Computed values

[PBEsol on HSE06 geometries] silicon, Ga_Si-In_Si pair, charge -1, spin 1/2, about C3v symmetry, nucleus: Si with 4 Si at 2.34 to 2.36 Å, 6.19 Å from the atom with the most spin, mean of 3 alike: integrated spin magnetization in the atom's Voronoi volume = 0.025 electrons